First-principles data

## Sc₂Ge₂Se₅ (space group P3̄m1)
DFT (PBE) results
calculated bandgap energy: 0.77 eV

## vanadium ditelluride, freestanding sheet, +3% biaxial strain in its plane
HSE06 hybrid DFT results
calculated bandgap energy: 0.00 eV